Computed values

| crystal | space group | case | functional | remark | result | experimental value |
|---|---|---|---|---|---|---|
| tetragonal magnesium mercury cadmium sulfide Mg2HgCdS4 | No. 121 | - | r2SCAN | - | ΔE_f -1.07 eV/atom | - |
| CsTiTa2S6 | P-62m | - | r2SCAN | - | ΔE_f -1.43 eV/atom | - |
| rhombohedral cesium nickel arsenide CsNi4As2 | No. 166 | - | r2SCAN | - | ΔE_f -0.30 eV/atom | - |
| Ti2CuAl3 | R-3m | (10-11) surface | r2SCAN | - | surface energy 1.74 J m⁻² | - |
| monoclinic bismuth telluride Bi9Te13 | No. 8 | - | r²SCAN+rVV10 | - | shear modulus G 7 GPa; Young's modulus E 17 GPa | - |
| monoclinic HfSe2I2 | No. 12 | (111) face | r²SCAN+rVV10 | - | surface energy 0.22 J m⁻² | - |
| trigonal praseodymium iridium mercury boride PrIr4Hg2B2 | No. 162 | - | r2SCAN | - | energy relative to competing phases 38 meV atom⁻¹; total density of states (TDOS) at E_F 0.38 per eV per atom | - |
| tetragonal GeSi3 | No. 115 | - | r²SCAN+rVV10 | - | theoretical E_gap 0.51 eV | - |
| rhombohedral thulium gold sulfide TmAuS2 | No. 166 | - | HSE06 | 4f levels left out | theoretical min. direct gap 3.56 eV | - |
| rhombohedral Hf2Zr2C2O2N | No. 166 | - | r2SCAN | - | compression modulus 228 GPa | - |
| fcc lanthanum | - | (111) face | r2SCAN | - | surface energy 0.73 J m⁻² | - |
| BiInF8 | P-1 | - | r²SCAN with spin-orbit coupling | - | VBM spin splitting (r2SCAN) 0.000 meV; coefficient of the k-linear term in the valence-band-edge spin splitting calculated with r2SCAN 0.00 eV Å; Rashba contribution to the spin texture at the valence band edge (r2SCAN) 0.00 %; r2SCAN spin splitting at the conduction band minimum 0.000 meV; r2SCAN k-linear spin-splitting coefficient at the CBM 0.00 eV Å | - |
| monoclinic W-Co-Ir compound W2CoIr3 | No. 11 | neutral vacant Co site, Co-rich | r2SCAN | - | formation energy E_f 2.24 eV | - |
| La11Se12S4 | P-4 | - | PBEsol | - | mean atomic volume 25.9 A^3/atom | - |
| delta-WN | P-6m2 | - | r2SCAN | - | shear modulus G 177 GPa; Young's modulus E 463 GPa | WN (phase not stated): Young's modulus = 390 GPa (single crystal) |
| tetragonal LiAl3P2Te2 | No. 115 | face: (0 0 1) | r²SCAN+rVV10 | with most of the surface rearranged | area fraction of {001} facets in the Wulff shape 45 % | - |
| tetragonal Pd6PtGeTe2 | No. 107 | - | r2SCAN | - | mass density 11.34 g/cm^3; energy relative to competing phases 129 meV atom⁻¹; cohesive energy 4.11 eV/atom; total density of states (TDOS) at E_F 0.42 per eV per atom | - |
| cubic cadmium zinc telluride CdZn3Te4 | No. 215 | neutral vacant Te site | r²SCAN+rVV10 | - | total magnetic moment difference (cell with one vacancy minus perfect cell) 0.00 μ_B | - |
| tetragonal rhenium gold aluminum silicide ReAu2AlSi | No. 129 | - | r2SCAN | - | mass density 14.00 g/cm^3; energy relative to competing phases 7 meV atom⁻¹; cohesive energy 4.87 eV/atom; total density of states (TDOS) at E_F 0.19 per eV per atom | - |
| tetragonal beryllium arsenide (Be3As2) | No. 122 | - | HSE06 | - | net magnetic moment μ 0.00 Bohr magnetons per atom | - |
| In4AsP3 | Pmn21 | - | r²SCAN+rVV10 | - | mass density 4.99 g/cm^3; energy relative to competing phases 7 meV atom⁻¹; cohesive energy 3.38 eV/atom | - |
| triclinic Ca2Ag4Sn3GeCl16 | No. 1 | carriers: holes | HSE06 with spin-orbit coupling where it matters, at 300 K | - | density of states effective mass of holes calculated with the HSE06 hybrid functional 0.90 m₀ | - |
| trigonal rhodium copper hydride RhCu3H | No. 156 | (0001) face | r2SCAN | on the RhCu3 side of (0001), C next to Rh, H to Cu and Rh | dissociative chemisorption energy of CH4 with fragments on neighbouring sites at the r²SCAN level 0.17 eV | - |
| FePtAl | P63/mmc | - | r2SCAN | - | site magnetic moment (max.) 3.10 μ_B; magnetisation μ_0M 0.83 T; magnitude of the spin polarization at the Fermi level 38 %; energy of the lowest non-ferromagnetic order relative to the ferromagnetic state 37 meV per magnetic atom | - |